Computed values

With r²SCAN, we obtain for VMn2Zn (space group P4/mmm, No. 123) (remark: doubtful) an average DOS within approximately ±0.4 eV of the Fermi level of 0.460 states/eV per atom, a spin polarization near EF of -0.50 % and a maximum local spin moment of 3.488 μ_B. Calculations on PtCu2Ga (space group P4/mmm, No. 123) with MACE-MPA-0 (machine-learned potential) yield a bulk modulus K of 162 GPa. Calculations on AgNi2Ga (space group P4/mmm) with GGA-PBEsol yield an average DOS within approximately ±0.2 eV of the Fermi level of 0.334 states/eV per atom. With AM05, we obtain for RhNiCuIn (space group F-43m, No. 216) an average DOS within approximately ±0.2 eV of the Fermi level of 0.319 states/eV per atom and an average band velocity magnitude at EF of 5.622 10⁵ m/s. With r²SCAN, we obtain for Au3Zn (space group P4/mmm, No. 123) a density ρ of 16.43 g/cc, an average nearest-neighbor distance of 2.769 Å, a lattice parameter a of 2.949 Å, a cell parameter along the c axis of 7.625 Å and an average nearest-neighbor distance at the 12-coordinate Au site of 2.895 Å. Calculations on NbSn2S2Se4 (space group P3m1, No. 156) with rVV10 yield an E_form of -0.50 eV atom⁻¹. Calculations on Cs2AcLaS4 (space group P2/m, No. 10) with r²SCAN (remark: doubtful) yield a hole eff. mass (directional harmonic avg.) of 1.736 m0. Calculations on CeSeH (space group P63/mmc) with GGA-PBEsol yield a volume per atom of 17.5 A^3/atom. With HSE06, we obtain for ordered In0.25Ga0.25Al0.5Sb (space group Cm, No. 8) a computed energy gap of 1.08 eV. With mBEEF, we obtain for Zr2InN (space group R3m, No. 160) a volume per atom of 17.3 A^3/atom. Calculations on ordered Zn0.4Cd0.6S0.2Se0.8 (space group Imm2, No. 44) (biaxially strained by -0.75% in the (001) plane) with HSE06 (remark: without LO-TO splitting) yield an ω_max(Γ) of 286 cm^-1. Calculations on WMnMoAl (space group F-43m, No. 216) with PBEsol+DMFT yield a maximum PM-phase persistent d-shell moment of 1.952 μ_B, an instantaneous d-shell moment (maximum over sites) of 2.677 μ_B and a quasiparticle mass enhancement factor m*/mb of 2.958.